Computed values

Compound & Space group & System & Functional & Remark & Result \\
\hline
wurtzite zinc oxide & - & Mo$_{\mathrm{Zn}}$, Δμ$_i$ = 0 for all elements, relative to the elemental phases & rev-vdW-DF2 with HSE06 band edges & an unsure finite-size correction; not checked against measurements & defect formation energy at mid-gap -0.23 eV; most stable charge state with the Fermi level at midgap 3 e \\
Si2CN4 & Aea2 & P on Si's site, with the pure elements as reservoirs & rev-vdW-DF2 with HSE06 band edges & not checked against measurements & defect formation energy at mid-gap 2.89 eV; most stable charge state with the Fermi level at midgap 1 e \\
m-hafnium oxide & - & Al$_{\mathrm{Hf}}$, Δμ$_i$ = 0 for all elements, relative to the elemental phases & rev-vdW-DF2 with HSE06 band edges & not checked against measurements & defect formation energy at mid-gap 3.15 eV; most stable charge state with the Fermi level at midgap -1 e \\
indium gallium zinc oxide & R3m & Sc$_{\mathrm{Ga}}$, Δμ$_i$ = 0 for all elements, relative to the elemental phases & r2SCAN with HSE06 band edges & not checked against measurements & defect formation energy at mid-gap -3.87 eV; most stable charge state with the Fermi level at midgap 0.00 e \\
zinc blende ZnSe & F$\bar{4}$3m & N$_{\mathrm{Se}}$, Δμ$_i$ = 0 for all elements, relative to the elemental phases & HSE06 & not checked against measurements & defect formation energy at mid-gap 2.65 eV; most stable charge state with the Fermi level at midgap -1 e; defect formation energy ΔH$_D$,q (q = -1, E$_F$ = E$_V$) 3.86 eV \\
orthorhombic germanium selenide & - & Zn$_{\mathrm{Ge}}$, Δμ$_i$ = 0 for all elements, relative to the elemental phases & rev-vdW-DF2 with HSE06 band edges & not checked against measurements & defect formation energy at mid-gap -0.09 eV; most stable charge state with the Fermi level at midgap 0.00 e \\
quartz (silica) & P3$_2$21 & Au$_{\mathrm{i}}$, Δμ$_i$ = 0 for all elements, relative to the elemental phases & HSE06 & a lower state may be missing; not checked against measurements & defect formation energy at mid-gap 4.26 eV; most stable charge state with the Fermi level at midgap 1 e; defect formation energy ΔH$_D$,q (q = +2, E$_F$ = E$_V$) -0.39 eV; defect formation energy ΔH$_D$,q (q = +1, E$_F$ = E$_V$) 0.35 eV; defect formation energy ΔH$_D$,q (q = -1, E$_F$ = E$_V$) 10.49 eV \\
monoclinic gallium oxide & - & Li$_{\mathrm{i}}$, Δμ$_i$ = 0 for all elements, relative to the elemental phases & HSE06 & a lower state may be missing; not checked against measurements & defect formation energy at mid-gap -1.72 eV; most stable charge state with the Fermi level at midgap 1 e; defect formation energy ΔH$_D$,q (q = +1, E$_F$ = E$_V$) -3.83 eV \\
argutite (germanium dioxide) & - & Na$_{\mathrm{Ge}}$, Δμ$_i$ = 0 for all elements, relative to the elemental phases & HSE06 & not checked against measurements & defect formation energy at mid-gap 6.32 eV; most stable charge state with the Fermi level at midgap -3 e; defect formation energy ΔH$_D$,q (q = -1, E$_F$ = E$_V$) 9.44 eV; defect formation energy ΔH$_D$,q (q = -2, E$_F$ = E$_V$) 10.62 eV; defect formation energy ΔH$_D$,q (q = -3, E$_F$ = E$_V$) 12.03 eV \\
wurtzite GaN & P63mc & Pd on Ga's site, with the pure elements as reservoirs & r2SCAN with HSE06 band edges & not checked against measurements & defect formation energy at mid-gap 5.22 eV; most stable charge state with the Fermi level at midgap 0.00 e \\
wurtzite cadmium selenide & P6$_3$mc & Cu$_{\mathrm{i}}$, Δμ$_i$ = 0 for all elements, relative to the elemental phases & rev-vdW-DF2 with HSE06 band edges & a lower state may be missing; not checked against measurements & defect formation energy at mid-gap 0.67 eV; most stable charge state with the Fermi level at midgap 1 e \\
HZO & P$\bar{1}$ & Na$_{\mathrm{Hf}}$, chemically ordered alloy, elemental reservoirs (Δμ$_i$ = 0 for all species) & HSE06 & a hybrid suits this metal reservoir poorly; not checked against measurements & defect formation energy at mid-gap 8.03 eV; most stable charge state with the Fermi level at midgap -3 e; defect formation energy ΔH$_D$,q (q = +1, E$_F$ = E$_V$) 10.63 eV; defect formation energy ΔH$_D$,q (q = 0, E$_F$ = E$_V$) 11.41 eV; defect formation energy ΔH$_D$,q (q = -1, E$_F$ = E$_V$) 12.88 eV; defect formation energy ΔH$_D$,q (q = -3, E$_F$ = E$_V$) 16.20 eV \\
rhombohedral barium titanate & - & Al$_{\mathrm{i}}$, Δμ$_i$ = 0 for all elements, relative to the elemental phases & r2SCAN with HSE06 band edges & a lower state may be missing; not checked against measurements & defect formation energy at mid-gap -1.02 eV; most stable charge state with the Fermi level at midgap 3 e \\
CuAu-ordered GaAlAs2 & P-4m2 & Li on Al's site, an ordered alloy, with the pure elements as reservoirs & rev-vdW-DF2 with HSE06 band edges & not checked against measurements & defect formation energy at mid-gap 1.02 eV; most stable charge state with the Fermi level at midgap -2 e \\
rhombohedral antimony telluride & - & P$_{\mathrm{i}}$, Δμ$_i$ = 0 for all elements, relative to the elemental phases & rev-vdW-DF2 with HSE06 band edges & an unsure finite-size correction; a lower state may be missing; not checked against measurements & defect formation energy at mid-gap 1.66 eV; most stable charge state with the Fermi level at midgap -1 e \\
zinc blende indium antimonide & F$\bar{4}$3m & P$_{\mathrm{In}}$, Δμ$_i$ = 0 for all elements, relative to the elemental phases & rev-vdW-DF2 with HSE06 band edges & an unsure finite-size correction; a lower state may be missing; not checked against measurements & defect formation energy at mid-gap 1.48 eV; most stable charge state with the Fermi level at midgap 1 e \\
YAl3N4 & Cm & Fe on Y's site, an ordered alloy, with the pure elements as reservoirs & HSE06 & a hybrid suits this metal reservoir poorly; not checked against measurements & defect formation energy at mid-gap 1.44 eV; most stable charge state with the Fermi level at midgap 0.00 e; defect formation energy ΔH$_D$,q (q = +1, E$_F$ = E$_V$) 0.77 eV; defect formation energy ΔH$_D$,q (q = 0, E$_F$ = E$_V$) 1.44 eV; defect formation energy ΔH$_D$,q (q = -1, E$_F$ = E$_V$) 4.35 eV \\
wurtzite AlN & P63mc & Hf on Al's site, with the pure elements as reservoirs & HSE06 & a lower state may be missing; a hybrid suits this metal reservoir poorly; not checked against measurements & defect formation energy at mid-gap 0.67 eV; most stable charge state with the Fermi level at midgap 1 e; defect formation energy ΔH$_D$,q (q = +1, E$_F$ = E$_V$) -2.13 eV; defect formation energy ΔH$_D$,q (q = 0, E$_F$ = E$_V$) 2.81 eV; defect formation energy ΔH$_D$,q (q = -1, E$_F$ = E$_V$) 8.37 eV \\
diamond (carbon) & - & Pt$_{\mathrm{C}}$, Δμ$_i$ = 0 for all elements, relative to the elemental phases & r2SCAN with HSE06 band edges & not converged with the cell's size; not checked against measurements & defect formation energy at mid-gap 13.03 eV; most stable charge state with the Fermi level at midgap 0.00 e \\
rutile (titanium dioxide) & - & B$_{\mathrm{Ti}}$, Δμ$_i$ = 0 for all elements, relative to the elemental phases & HSE06 & a hybrid suits this metal reservoir poorly; not checked against measurements & defect formation energy at mid-gap 4.36 eV; most stable charge state with the Fermi level at midgap -1 e; defect formation energy ΔH$_D$,q (q = +3, E$_F$ = E$_V$) 2.23 eV; defect formation energy ΔH$_D$,q (q = +2, E$_F$ = E$_V$) 3.18 eV; defect formation energy ΔH$_D$,q (q = -1, E$_F$ = E$_V$) 6.06 eV \\
alpha-germanium telluride & - & Cu$_{\mathrm{Ge}}$, Δμ$_i$ = 0 for all elements, relative to the elemental phases & r2SCAN+rVV10 with HSE06 band edges & not checked against measurements & defect formation energy at mid-gap -0.09 eV; most stable charge state with the Fermi level at midgap -1 e \\
ferroelectric lithium niobate & - & Mg$_{\mathrm{Li}}$, Δμ$_i$ = 0 for all elements, relative to the elemental phases & r2SCAN with HSE06 band edges & not checked against measurements & defect formation energy at mid-gap -2.11 eV; most stable charge state with the Fermi level at midgap 1 e \\
alpha-tin monoxide & - & As$_{\mathrm{O}}$, Δμ$_i$ = 0 for all elements, relative to the elemental phases & rev-vdW-DF2 with HSE06 band edges & an unsure finite-size correction; not converged with the cell's size; not checked against measurements & defect formation energy at mid-gap 5.43 eV; most stable charge state with the Fermi level at midgap -1 e \\
Al$_2$SbAs & P$\bar{4}$m2 & Mg$_{\mathrm{i}}$, chemically ordered alloy, elemental reservoirs (Δμ$_i$ = 0 for all species) & r2SCAN+rVV10 with HSE06 band edges & a lower state may be missing; not checked against measurements & defect formation energy at mid-gap 0.70 eV; most stable charge state with the Fermi level at midgap 2 e \\